DFT results

- AuYO2 [#166]: r²SCAN formation energy -2.44 eV/atom
- ordered K0.5Li0.5CaPO4 [#147]: r²SCAN formation energy -2.88 eV/atom
- SbPO4 (antimony(III) phosphate) [#11]: r2SCAN+rVV10 static dielectric constant 16.3
- ordered BaMgSe0.5S1.5 [#12]: r2SCAN+rVV10 magnetic moment 0.00 μB/atom